LC-ωPBE-D3(BJ)/SMD//B3LYP-D4 gives the conversion of H$_2$O and Si(GeH$_3$)$_2$(OSiH$_3$)$_2$ to Si(OH)(GeH$_3$)(OSiH$_3$)$_2$ and GeH$_4$ in an aqueous medium (undissociated molecules at 1 mol/L in pure water, no explicit solvent) (remark: checked against only a few measurements) a Δ$_r$G(25 °C) of -101.3 kJ mol⁻¹. rev-vdW-DF2 gives SiF$_3$CH$_3$/Mo$_3$Si(110) (Si-terminated) a vibrational zero-point energy change accompanying adsorption of 0.01 eV, a q$_{Bader}$(ads) of -0.07 e, a work function change upon adsorption at one adsorbate per 1.35 nm² of -0.06 eV and a highest harmonic vibrational frequency of the adsorbate of 3035 cm-1. r2SCAN+rVV10 gives one H2O molecule in normal-density amorphous SiO$_2$ generated by bond switching (at one cell's bottleneck, in a ring of 8 Si and 8 O atoms, centred 2.4 Å from the nearest atom of the undisturbed glass, closest contact H to O 1.85 Å, at the transition state) (remark: the glass is a bond-switching model) a guest harm. vib. freq. (7th highest, glass fixed) of 260 cm-1 and a guest harm. vib. freq. (8th highest, glass fixed) of 200 cm-1. HSE06//r2SCAN+rVV10 gives the reaction H(g) → H(surface) on InP(110) slab, initially bare, with H surface coverage of 12.2 atoms per square nanometre (1.47 nm² cell) (remark: r2SCAN+rVV10 missed its lab check on metals; a rebuilt layer, which a real surface needn't reach) an average ΔE of reaction over the coverage range from zero to the present coverage of -2.31 eV. scalar-relativistic r2SCAN gives the isolated neutral B–Mo diatomic system (lowest electronic state found, classical scattering by the repulsive part of the potential, B striking Mo at rest, by laboratory energy) (remark: not checked against measurements) a nuclear stopping cross section at 111 eV of 47.5 eV Å², a nuclear stopping cross section at 334 eV of 81.4 eV Å², a nuclear stopping cross section at 1113 eV of 123 eV Å² and a nuclear stopping cross section at 3338 eV of 158 eV Å². rev-vdW-DF2 gives cleavage of a bond to H in SiHN(C(CH$_3$)(NCH$_3$))(CH$_3$)* forming SiN(C(CH$_3$)(NCH$_3$))(CH$_3$)* and H* on nickel (111) (remark: not checked against measurements) a surface reaction energy ΔE, each adsorbate in its own cell of -0.32 eV. PBEsol on HSE06 geometries gives a B-on-Ga substitution adjacent to a N self-interstitial in gallium mononitride (charge 0, spin 1/2, about Cs symmetry, nucleus: Ga with 4 N at 1.94 to 1.97 Å, 4.28 Å from the atom with the most spin, mean of 2 alike) (remark: the isotropic part lacks core polarization) a gallium-69 contact hyperfine constant of 20.7 MHz and an axial hyperfine coupling constant b of ⁶⁹Ga (with A∥ = a + 2b) of 1.99 MHz. detailed balance with unit sticking on rev-vdW-DF2 gives Al(CH3)2Cp adsorbed on Al/Sc-terminated Al3Sc(111) (remark: this method missed its lab check on binding energies) a log10 of the desorption rate constant in s⁻¹ at 200 °C of 4.2, a log10 of the desorption rate constant in s⁻¹ at 300 °C of 6.6 and a log10 of the desorption rate constant in s⁻¹ at 400 °C of 8.3. transition-state theory on rev-vdW-DF2//r2SCAN+rVV10 gives the reaction [C2H3O2]* + Hf(MeCp)2Me(OMe) → Me* + [C2H3O2]Hf(MeCp)2(OMe)* (Hf(MeCp)2Me(OMe) = methoxo(methyl)bis(methylcyclopentadienyl)hafnium) at a full inhibitor layer of acetic acid (bound by AcOH → C2H3O2* + ½ H2; 7.4 per nm²), less one molecule per cell, on W(110) (clean surface) (1.48 nm² cell, gas at 10 Pa) (remark: not checked against measurements; from a constrained structure, not a true saddle; with estimated vibrations) a common logarithm of the forward reaction rate coefficient (per second, from the adsorbed state) at 250 °C of -36.2. ωB97M-V//ωB97X-D3(BJ) gives the gas-phase dissociation CFCl3 → CCl3 + F (remark: not checked against measurements) an energy required to break the bond at T = 0 K of 4.54 eV. r2SCAN+rVV10 gives the ligand transfer F* + SiCl4 → Cl* + SiFCl3, which hands Cl to a top Hf atom (originally bonded to 6 F) on amorphous-phase HfOF$_2$ (1.39 nm² cell) (remark: one site of one small amorphous model) a zero-point correction to the activation barrier from the adsorbed state of -0.01 eV, a ZPVE correction to the saddle-point energy relative to isolated reactants of 0.02 eV, a zero-point energy change upon adsorption prior to reaction of 0.02 eV and a zero-point energy correction to the reaction energy, from separated reactants to separated products of 0.00 eV. r²SCAN predicts that an O atom (bonded to 1 In and 2 Ga; 3.26 Å from the defect) at interstitial H (charge +1; as a hydroxyl; nearest metals In at 2.6 Å, Ga at 2.7 Å, Zn at 2.7 Å, Zn at 2.8 Å and Ga at 3.0 Å) in InGaZnO$_4$ (amorphous) (remark: such values missed their lab check; a learned potential made the glass) has a ¹⁷O quadrupole coupling constant (C_Q) of 4.97 MHz and an asymmetry parameter of the nuclear quadrupole interaction of 0.28. HISS predicts that V_O near the nitrided SiO$_2$/polar-face 4H-SiC interface (2.3 Å into the amorphous SiO2 from interface 2, the C face, (000-1), of 4H-SiC against nitrided SiO2, at a site bonded to 2 Si) (remark: one site in one model; not converged with the cell's size; the same calculation in HSE06 missed its lab check) has a thermodynamic charge-state transition energy (+2/0) measured from the valence band top of 4H-SiC of 1.41 eV. GGA-PBEsol predicts that monoclinic intermetallic NbRh [P2/m, monoclinic] (remark: not checked against measurements; the lattice has imaginary phonons at 295 K in one or more functionals) has a specific Sharvin conductance, (001) plane of 0.780 ×10¹⁵ S/m², a specific Sharvin conductance, (100) plane of 1.06 ×10¹⁵ S/m², a specific Sharvin conductance, (010) plane of 1.04 ×10¹⁵ S/m², a specific Sharvin conductance, (110) plane of 1.11 ×10¹⁵ S/m², a specific Sharvin conductance, (101) plane of 0.919 ×10¹⁵ S/m² and a specific Sharvin conductance, (011) plane of 1.03 ×10¹⁵ S/m². ωB97X-D3(BJ) predicts that gaseous CH2Cl⁻ (singlet, anion of: chloromethyl radical) has a carbon–hydrogen distance (centre to ligand) of 1.106 Å, a distance between C and Cl of 1.916 Å, a Cl–C–H interatomic angle of 100 degrees and an angle H-C-H of 104 degrees. PBEsol ΔSCF on r2SCAN+rVV10 geometries predicts that an F atom (bonded to Al and Ni of the surface; one of 2 alike) of reacted SF4 (split into S (on Al and Ni), 2 × F (on Al and Ni) and 2 × F (on Al)) on bare NiAl(110) (coverage 1.08 per nm²) (remark: not checked against measurements; other products may be lower) has a F 1s binding energy plus the adsorbate-free surface's work function, minus the mean 1s binding energy of the inequivalent F atoms bonded to S in gaseous SF$_4$ of -4.84 eV.